DFT (PBEsol) run on Cr₂ScTe₄(110) slab in No. 12, thickness t = 11.3 Å finished: magnetic moment = 1.0 μB per atom
DFT (PBEsol) run on Cu₃AgRhNi in No. 139 finished: magnetic moment = 0.1 μB per atom
r2SCAN meta-GGA run on Pt₇MnSi₂(100) slab in No. 139, thickness t = 7.9 Å (remark: not the ground state) finished: magnetic moment = 0.4 μB per atom
r2SCAN meta-GGA run on GaRh₂V in No. 139 finished: magnetic moment = 0.2 μB per atom
HSE03 run on Cu₃W₃MoYO₁₂ in No. 148 finished: magnetic moment = 0.0 μB per atom
HISS run on Mn₂PbBr₆ in No. 12 finished: magnetic moment = 1.1 μB per atom
DFT (PBEsol) run on SnNi₂Pu₂(100) slab in No. 127, thickness t = 3.5 Å (remark: not the ground state) finished: magnetic moment = 2.2 μB per atom
HISS run on Al₈Mo₂Nb, slab model of the (100) surface, roughly 14 angstroms thick, using the ordered phase's crystallographic axes, outermost aluminum atoms replaced by cobalt finished: magnetic moment = 0.1 μB per atom
GAM run on Pd₃VTi₄(110) slab in No. 123, thickness t = 10.2 Å (remark: doubtful) finished: magnetic moment = 0.4 μB per atom
HSE06 hybrid DFT run on CoPuC₂ in No. 38 finished: magnetic moment = 1.2 μB per atom
HSEsol run on Sn₂MnO₂Cl₂ in No. 12, nanosheet, 1-layer (remark: not the ground state) finished: magnetic moment = 0.7 μB per atom
LDA+U+SOC run on MnYCsBr₆(112̄0) slab in No. 149, thickness t = 3.5 Å finished: magnetic moment = 0.6 μB per atom
rev-vdW-DF2 run on VZrS₂Se₂ in No. 10, nanosheet, 1-layer finished: magnetic moment = 0.2 μB per atom
HSE06 hybrid DFT run on AcCuF6 in R-3m, (11-20) surface, 3.6 Å film finished: magnetic moment = 0.2 μB per atom
r2SCAN meta-GGA run on Ir₈Fe₃, slab model of the (100) surface, thickness ≈ 8 Å, indexed as {510} in the underlying cubic cell, Rh substituted for the outermost Ir finished: magnetic moment = 1.0 μB per atom
DFT (PBEsol) run on HfTa2Mn3 in P4/mmm finished: magnetic moment = 0.0 μB per atom